In2Mg4N [I4_1/amd], (110) facet, thickness t = 4.6 Å | r2SCAN | density of states N(E) averaged over approximately E_F ± 0.2 eV: 0.313 states/eV per atom